First-principles data

crystal	symmetry	system	functional	result
tetragonal HfCoNiSi2	I-4m2, No. 119	biaxial ε_∥ = +1.2%, (110) plane	PET-OMat-S (machine-learned potential)	E(ε) − E(0) 4.008 meV atom⁻¹; direction-averaged in-plane stress σ_ip (positive for tension) 3.983 GPa
trigonal SnGeSi	P3m1, No. 156	[0001] axis strained uniaxially by +1.2%	GFN1-xTB (tight binding)	E(ε) − E(0) 1.051 meV atom⁻¹; uniaxial stress (tension positive) 1.095 GPa
MoSn3S8	R-3m	-3.6% biaxial strain in the (11-20) plane	MACE-MPA-0 (machine-learned potential)	E(ε) − E(0) 16.27 meV atom⁻¹; direction-averaged in-plane stress σ_ip (positive for tension) -3.347 GPa
triclinic Al2SnO5	P-1, No. 2	biaxial ε_∥ = -0.8%, (001) plane	SevenNet-l3i5 (machine-learned potential)	E(ε) − E(0) 0.944 meV atom⁻¹; direction-averaged in-plane stress σ_ip (positive for tension) -1.737 GPa
monoclinic CdIn2SnSb4	Cm, No. 8	biaxial ε_∥ = -0.75%, (001) plane	GGA-PBEsol	E(ε) − E(0) 0.832 meV atom⁻¹; direction-averaged in-plane stress σ_ip (positive for tension) -0.496 GPa
orthorhombic hafnium zirconate (HfZrO4)	Pmmn, No. 59	[010] axis strained uniaxially by +3%	r²SCAN	E(ε) − E(0) 7.084 meV atom⁻¹; uniaxial stress (tension positive) 6.891 GPa
MgCo6Si4Ge2	P3m1	+2% biaxial strain in the (0001) plane	SevenNet-l3i5 (machine-learned potential)	E(ε) − E(0) 9.390 meV atom⁻¹; direction-averaged in-plane stress σ_ip (positive for tension) 5.827 GPa
BiSbSeTe2	-	freestanding sheet, +0.8% in-plane uniaxial strain perpendicular to the shortest lattice vector	MACE-MPA-0 (machine-learned potential)	E(ε) − E(0) 0.300 meV atom⁻¹; σ_2D (uniaxial, tensile positive) 0.375 N/m
1T-SnSe2	P-3m1	+2% biaxial strain in the (0001) plane, other dimensions held	PBEsol+D3(BJ)	E(ε) − E(0) 8.317 meV atom⁻¹; direction-averaged in-plane stress σ_ip (positive for tension) 2.704 GPa
cubic SrNbO3	-	biaxial ε_∥ = +2.4%, (001) plane	PET-OMat-S (machine-learned potential)	E(ε) − E(0) 16.14 meV atom⁻¹; direction-averaged in-plane stress σ_ip (positive for tension) 7.659 GPa
monoclinic MgI2O6	P21, No. 4	strained +2.25% in shear between [010] and [001]	GGA-PBE	E(ε) − E(0) 0.610 meV atom⁻¹; shear component of the stress tensor 0.549 GPa
rhombohedral TaNbW5Mo	R3m, No. 160	biaxial ε_∥ = -0.8%, (0001) plane	SevenNet-l3i5 (machine-learned potential)	E(ε) − E(0) 2.273 meV atom⁻¹; direction-averaged in-plane stress σ_ip (positive for tension) -2.758 GPa
tetragonal MgZnO2	P4/mmm, No. 123	uniaxial [110] strain of -2.4%, laterally clamped	vdW-DF-cx	E(ε) − E(0) 5.031 meV atom⁻¹; uniaxial stress (tension positive) -7.424 GPa
SiO2	P6522	+1.5% uniaxial strain along [0001], other dimensions held	GGA-PBEsol	E(ε) − E(0) 1.694 meV atom⁻¹; uniaxial stress (tension positive) 2.305 GPa
orthorhombic Ti2N2ClBr	Pmm2, No. 25	biaxial ε_∥ = +1.5%, (001) plane	MACE-MPA-0+D3(BJ) (machine-learned potential)	E(ε) − E(0) 4.995 meV atom⁻¹; direction-averaged in-plane stress σ_ip (positive for tension) 3.067 GPa
hexagonal molybdenum monophosphide (MoP)	P-6m2, No. 187	biaxial ε_∥ = +1.2%, (0001) plane	SevenNet-l3i5 (machine-learned potential)	E(ε) − E(0) 3.646 meV atom⁻¹; direction-averaged in-plane stress σ_ip (positive for tension) 3.315 GPa